Formula  Symmetry  Method  Result
MgPd2Sb2  Pmmn  r2SCAN  unscreened free-electron (Drude) plasma energy 4.40 eV; lowest principal unscreened plasma frequency 3.72 eV; lowest plasmon energy 15.87 eV; plasmonic quality factor −ε1/ε2 at 633 nm 0.52; fraction of incident sunlight absorbed by an opaque specimen 37 %; T_vis of a 10 nm film 34 %
GdCr2Si2  I4/mmm  r2SCAN  unscreened free-electron (Drude) plasma energy 3.10 eV; lowest principal unscreened plasma frequency 2.73 eV; lowest plasmon energy 16.80 eV; fraction of incident sunlight absorbed by an opaque specimen 52 %; T_vis of a 10 nm film 24 %; spectral width of the hyperbolic regime 0.00 eV